Calculated properties

Task: estimate the r2SCAN+rVV10 result for monoclinic MoPt₂S₆ (C2/m).
Answer: mean distance between the sulfur site and the 3 closest atoms 2.415 Å

Task: estimate the r2SCAN+rVV10 result for Sn2GeZnS4 (Pm).
Answer: mean distance between the sulfur site and the 3 closest atoms 2.477 Å

Task: estimate the DFT (PBEsol) result for monoclinic CaO₅S₂ (C2/c).
Answer: mean distance between the sulfur site and the 3 closest atoms 1.574 Å

Q: What does r2SCAN+rVV10 give for PdCrS4 (P2/m)?
A: The mean distance between the sulfur site and the 3 closest atoms is 2.379 Å.

Q: What does r2SCAN+rVV10 give for monoclinic PtS₈Sn₂Ti (Cm)?
A: The mean distance between the sulfur site and the 3 closest atoms is 2.492 Å.

Task: estimate the r2SCAN+D3(BJ) result for monoclinic Hf₂S₁₀Sn₃ (C2/m).
Answer: mean distance between the sulfur site and the 3 closest atoms 2.560 Å

Q: What does r2SCAN+D3(BJ) give for monoclinic S₁₀SnZr₄ (C2/m)?
A: The mean distance between the sulfur site and the 3 closest atoms is 2.567 Å.

Task: estimate the r2SCAN+D3(BJ) result for monoclinic PtS₈SnTi₂ (P2/m).
Answer: mean distance between the sulfur site and the 3 closest atoms 2.457 Å

Task: estimate the r2SCAN+D3(BJ) result for monoclinic Nb₂PtS₆ (C2/m).
Answer: mean distance between the sulfur site and the 3 closest atoms 2.449 Å